We ran r2SCAN+U on SrTi16V7O40 [P-1, No. 2] (remark: the magnetic order is undecided) and found that its net magnetization is 0.05 μB per atom.
We ran an optimally tuned hybrid (PBE-based) on HfAs2O7 [P21/c] and found that its optimally tuned αSR is 31.3 % and its Wannier function spread (tuning orbital) is 0.98 Å².
We ran r2SCAN meta-GGA on the (01-11) Mg12Zn3InSe16 surface [R3m, No. 160] and found that its surface energy is 0.64 J/m2.
When CsY6Au14 [P4/mmm] is calculated with r2SCAN meta-GGA, the B0 is 72 GPa.
We ran r2SCAN meta-GGA on Ni3InSnS2 [P2/m, No. 10] and found that its calculated electronic band gap is 0.00 eV.
We ran r2SCAN meta-GGA on the (021) surface of GeSeCl2 [Pna21] and found that its surface energy is 0.03 J/m2.
When the (011) MoRe2B surface [Cmcm, No. 63] is calculated with DFT (PBEsol), the work function φ is 5.06 eV.
When a dilute solid solution of gallium in ScGe [P63/mmc, No. 194] is calculated with r2SCAN meta-GGA, the enthalpy of solution of Ga is 0.82 eV, the ΔH_sol(Ga) at saturation is 1.06 eV, the volume change per Ga solute atom is 1.3 Å^3 and the heat of solution at saturation minus that from the element is 0.24 eV.